Computed values

[PBEsol+SOC] MgMnCu2N [P4/mmm]: magnetic moment = 0.00 μ_B/atom
[hybrid DFT (HSE06)] ordered Cd0.25Hg0.25Zn0.5Te [Pm, #6], +2.4% biaxial strain in the (001) plane: electron effective mass = 0.08 mₑ
[HSEsol] SnFeAg2S4 [Fmm2, #42], -1% biaxial strain in the (001) plane: maximum atom-resolved spin moment = 3.409 Bohr magnetons
[hybrid DFT (HSE06)] Cs2PdHgBr6 [I4/mmm], -3% uniaxial strain along [100]: volume = 36.3 A^3/atom
[hybrid DFT (HSE06)] MgLa2SiO6 [R-3], -1.2% biaxial strain in the (0001) plane: perpendicular strain ε⊥ along the (0001) normal = 0.677 %
[DFT (r2SCAN)] TaZr3Se8 [R-3m, #166]: calculated E_gap = 0.00 eV
[DFT (PBEsol)] Zn3Mg3S4Te2 [P3m1, #156] (remark: without LO-TO splitting): highest-frequency Γ mode without LO–TO splitting = 388 cm⁻¹
[DFT (PBEsol)] In2AuMg3 [P4/mmm, #123]: volume = 20.8 A^3/atom
[AM05] Al4AgCu3O8 [R-3m, #166]: volume = 10.2 A^3/atom
[r²SCAN-L] NbPt [R-3m]: N(E) within ~0.2 eV of EF = 0.797 states/eV per atom, energy relative to the Pmma phase = 282.8 meV/atom
[DFT (PBEsol)] ordered Sn0.4Ge0.6Se0.4Te0.6 [Imm2, #44]: volume = 26.5 A^3/atom
[DFT (PBEsol)] ordered Sr0.5Ca0.5AgO2 [P-1, #2]: volume = 14.1 A^3/atom
[DFT (r2SCAN)] A15 IrCr3, +3% biaxial strain in the (001) plane: density = 11.43 g/cm^3, minimum first-shell coordination distance d_min of Ir = 2.566 Å, longest Ir–neighbour distance in the first coordination sphere = 2.629 Å
[DFT (PBEsol)] Li4Sr4As3P [Pm], at 3 GPa: electron effective mass = 0.54 mₑ
[DD-r²SCANH] YMgNaI6 [P312, #149], on the lattice of NaMgBiI6: calculated Eg (direct) = 4.883 eV
[CAM-B3LYP] C10H9ClN2O [P-1, #2]: calculated E_gap = 6.99 eV
[PET-OMat-S (machine-learned potential)] MoB [I41/amd, #141]: arithmetic mean of the Voigt and Reuss shear moduli = 166.1 GPa, Hill Young's modulus EH = 419.5 GPa, C11 = 494.8 GPa, C12 = 189.9 GPa, C13 = 199.9 GPa, C33 = 481.8 GPa; vs expt.: Young's modulus 345 GPa (α, 298 K)
[MACE-MPA-0 (machine-learned potential)] In5Ni2Zr [I4/mmm, #139]: arithmetic mean of the Voigt and Reuss shear moduli = 36.00 GPa, Hill Young's modulus EH = 95.07 GPa, C11 = 131.3 GPa, C12 = 64.12 GPa, C13 = 69.75 GPa, C33 = 124.9 GPa
[rev-vdW-DF2] Pt2VSe6 [P-3m1, #164]: magnetic moment = 0.14 μ_B/atom
[RPA@r²SCAN] MnPtO2 [R-3m, #166]: ΔEf = -1.28 eV per atom
[hybrid DFT (HSE06)] MgCuInTe3 [Cm]: ΔEf = -0.61 eV per atom
[GFN1-xTB (tight binding)] γ-Si3N4 [Fd-3m, #227]: hole effective mass (harmonic mean over directions) = 0.898 mₑ
[hybrid DFT (HSE06)] SrNb2O5 [Cmmm]: volume = 12.3 A^3/atom
[PET-MAD-S 1.6 (machine-learned potential)] Cd4CuIrBa2 [Amm2, #38]: lowest zone-centre optic mode frequency (negative when imaginary) = 45.90 cm⁻¹